First-principles data

With r2SCAN+U, we obtain for orthorhombic Ca₂MnO₄ (No. 55) a calculated energy band gap of 1.75 eV.
Calculations on monoclinic C₈H₂₀I₄N₂Pb (No. 14) with r2SCAN+rVV10 yield an average partial charge on nitrogen by Bader partitioning of -1.13 e, an average partial charge on hydrogen by Bader partitioning of 0.16 e, an average partial charge on lead by Bader partitioning of 1.01 e, an average partial charge on carbon by Bader partitioning of 0.07 e and an average partial charge on iodine by Bader partitioning of -0.62 e.
Calculations on monoclinic Na₂PdRh₂Se₆ (No. 12) with r²SCAN yield a hole effective mass at 14° from the a axis of 0.68 m_0, a hole effective mass along [010] of 2.0 m_0 and a hole effective mass at 14° from the normal to the ab plane of 3.5 m_0.
Calculations on Y(ClO4)3 (P63/m) with r2SCAN shifted to the HSE06 gap yield a direct optical absorption onset E_onset at 1 μm⁻¹ of 7.43 eV, a calculated offset of the absorption onset above the band gap of 0.09 eV, a direct optical absorption onset E_onset at 10 μm⁻¹ of 7.75 eV, a coefficient of direct absorption for 589 nm light of 0.00 per μm and a photovoltaic efficiency limit of a 0.5 μm film from direct optical transitions of 0.0 %.
Calculations on triclinic C₁₀H₁₂O₈ (No. 2) with r2SCAN+rVV10 yield an occupation n_2p per C atom of 2.4, an occupied C 2p band centre relative to the VBM of -4.69 eV, an occupation n_1s per H atom of 0.7, an occupied H 1s band centre relative to the VBM of -4.45 eV, an occupation n_2p per O atom of 4.4 and an occupied O 2p band centre relative to the VBM of -3.14 eV.
Calculations on monoclinic Pd₅Se (No. 12) with r²SCAN yield a perceptual lightness L* of 82, a color coordinate a* of 1, a b* coordinate in CIELAB colour space of 4 and a CIELAB chroma C* of 4.
With r²SCAN, we obtain for monoclinic CeThPu₂P₄ (No. 10) an absolute local spin moment on Ce including SOC of 0.80 μ_B and an absolute local spin moment on Pu including SOC of 4.55 μ_B.
With r²SCAN, we obtain for orthorhombic Y₃Mg₂Pd₂CuAl (No. 38) a free-carrier plasma frequency of 3.63 eV, a Fermi-surface rms average of vF of 4.07 ×10⁵ m/s, a resistivity–mean free path product (ρλ) of 16.5 ×10⁻¹⁶ Ω m², a plasma frequency along the direction where it is lowest of 2.42 eV, a maximum plasma frequency of 5.13 eV and a ρ × λ (best axis) of 8.99 ×10⁻¹⁶ Ω m².
With HSE, we obtain for Cs2LiAgF4 (I-4) a calculated energy band gap of 4.68 eV.
With HSE, we obtain for rhombohedral Na₄ScPu₃S₈ (No. 166) a calculated energy band gap of 2.12 eV.
With r2SCAN+rVV10 shifted to the HSE06 gap, we obtain for monoclinic K₂MnCr₂Se₆ (No. 12) a static refractive index n(0) of 3.14, a high-frequency dielectric constant ε∞ of 9.88, a RI at 589 nm of 3.09, a Δn(λ → ∞) of 0.668, a birefringence at a wavelength of 589 nm of 0.484 and a direct optical absorption onset E_onset at 1 μm⁻¹ of 0.83 eV.
With r²SCAN, we obtain for orthorhombic YbMnSi (No. 62) a perceptual lightness L* of 74, a color coordinate a* of 5, a b* coordinate in CIELAB colour space of -2 and a CIELAB chroma C* of 5.
Calculations on orthorhombic NaNd₄N₂I₇ (No. 33) with HSE (remark: 4f levels left out) yield a calculated direct band gap of 3.60 eV, a calculated band gap in the presence of spin-orbit coupling of 3.42 eV and a calculated direct gap Eg,dir with spin-orbit coupling included of 3.43 eV.
Calculations on hexagonal Cs₆TaP₄ (No. 186) with r2SCAN+rVV10 yield a total spin moment M_spin with spin–orbit coupling (SOC) of 0.91 μB per formula unit.
With r²SCAN, we obtain for hexagonal Ag₃Zn₄ (No. 176) an occupation n_4d per Ag atom of 9.9, a centroid of the occupied Ag 4d PDOS (EF = 0) of -5.35 eV, an occupation n_3d per Zn atom of 10 and a centroid of the occupied Zn 3d PDOS (EF = 0) of -7.82 eV.
With r²SCAN, we obtain for monoclinic Bi₄V₂O₁₁ (No. 14) a CBM effective mass of 1.30 m_0.
Calculations on triclinic C₁₆H₂₈N₁₀NiO₁₀ (No. 2) with r2SCAN+rVV10 yield an enthalpy of formation of -0.41 eV/atom.
Calculations on orthorhombic VMoAl (No. 63) with r²SCAN yield an average volume per atom of 14.5 Å³/atom.
With r2SCAN+U, we obtain for ZnCoF6 (R-3) an occupation n_3d per Zn atom of 9.9, an occupied Zn 3d band centre relative to the VBM of -2.79 eV, an occupation n_3d per Co atom of 6.7, an occupied Co 3d band centre relative to the VBM of -3.55 eV, an occupation n_2p per F atom of 5.6 and an occupied F 2p band centre relative to the VBM of -2.36 eV.
Calculations on FeGeSbO6 (P42nm) with r2SCAN+U yield an average volume per atom of 10.5 Å³/atom.
With r2SCAN+U, we obtain for trigonal FePtSbO₆ (No. 163) an average partial charge on iron by Bader partitioning of 2.00 e, an average partial charge on platinum by Bader partitioning of 1.64 e, an average partial charge on antimony by Bader partitioning of 3.04 e and an average partial charge on oxygen by Bader partitioning of -1.11 e.
With r2SCAN+U+rVV10, we obtain for trigonal TlCr₂Br₆ (No. 162) a free-carrier plasma frequency of 0.51 eV, a Fermi-surface rms average of vF of 1.01 ×10⁵ m/s, a resistivity–mean free path product (ρλ) of 202 ×10⁻¹⁶ Ω m², a plasma frequency along the direction where it is lowest of 0.51 eV, a maximum plasma frequency of 0.52 eV and a ρ × λ (best axis) of 197 ×10⁻¹⁶ Ω m².
Calculations on monoclinic K₃Ho₂ErSe₆ (No. 12) with HSE (remark: 4f levels left out) yield a calculated energy band gap of 2.73 eV.
Calculations on CsCl-type YCd with r²SCAN yield a dip position in the reflection spectrum of 410 nm and a dip reflectance of 44 %.
Calculations on orthorhombic MnSn₃Te₄ (No. 65) with r2SCAN+rVV10 yield an enthalpy of formation of -0.32 eV/atom.
Calculations on Ca2Rh4GeP3 (P-4m2) with r²SCAN yield a DOS at the Fermi level of 0.37 per eV per atom.
With r²SCAN, we obtain for hexagonal Zr₂MoB₆ (No. 191) a nearest-neighbour B–B distance of 1.77 angstrom, a dNN(Mo–B) of 2.49 angstrom and a dNN(Zr–B) of 2.51 angstrom.
With r²SCAN, we obtain for monoclinic ZnMoO₄·H₂O (No. 15) a dNN(O–H) of 0.98 angstrom, a dNN(Mo–O) of 1.76 angstrom and a dNN(Zn–O) of 2.00 angstrom.
With r²SCAN, we obtain for tetragonal Ni₃RhGa₄ (No. 139) a Ni 3d projected DOS at the Fermi level (states/eV per Ni atom) of 0.60, a Rh 4d projected DOS at the Fermi level (states/eV per Rh atom) of 0.56, a Ga 4s projected DOS at the Fermi level (states/eV per Ga atom) of 0.046 and a Ga 4p projected DOS at the Fermi level (states/eV per Ga atom) of 0.23.
With r²SCAN, we obtain for cubic TiMnRuIr (No. 216) an occupation n_3d per Ti atom of 2.8, a centroid of the occupied Ti 3d PDOS (EF = 0) of -2.68 eV, an occupation n_3d per Mn atom of 5.5, a centroid of the occupied Mn 3d PDOS (EF = 0) of -2.89 eV, an occupation n_4d per Ru atom of 7.5 and a centroid of the occupied Ru 4d PDOS (EF = 0) of -2.52 eV.
Calculations on monoclinic Ba₃LaS₄ (No. 13) with r2SCAN+rVV10 yield a C46 of 16.1 GPa.
Calculations on monoclinic Mg₂V₃O₈ (No. 12) with r2SCAN+U yield an electron DOS effective mass of 4.0 m_0, an effective density of states in the conduction band at 300 K of 2e+20 per cm³, a gap to the next-higher conduction band in the same spin channel of 0.37 eV, a hole effective mass mp* of 4.2 m_0, a mh* (DOS) of 4.8 m_0 and a NV (300 K) of 2.6e+20 per cm³.